First-principles data

Crystal & Symmetry & System & Theory & Remark & Calculated smallest direct gap [eV] & lab value \\
\hline
Na$_3$AlF$_6$ & I4/mmm & at a pressure of 10 GPa & MS-PBEl & - & 6.394 & - \\
Al$_3$BAs$_3$Sb & Amm2 & uniaxially strained by -1% along [001] & PBEsol+D3 & - & 0.717 & - \\
Hg$_3$Zn$_2$Se$_5$ & Cm & uniaxially strained by +3% along [100] & hybrid DFT (HSE06) & - & 0.542 & - \\
MgO & Pm$\bar{3}$m & at a pressure of 16 GPa & DD-RSH-CAM & - & 8.133 & MgO (Fm-3m) at ambient pressure: band gap = 7.8 eV (direct) \\
Cd$_2$B$_2$SiO$_7$ & P$\bar{4}$2$_1$m & - & hybrid DFT (HSE06) & - & 5.045 & - \\
B$_3$AlSb$_4$ & Amm2 & - & B3LYP & doubtful & 1.353 & - \\
Cd2Sn2PSb3 & C2 & - & hybrid DFT (HSE06) & - & 0.282 & - \\
F & P2$_1$/c & - & DFT-LDA & - & 2.528 & - \\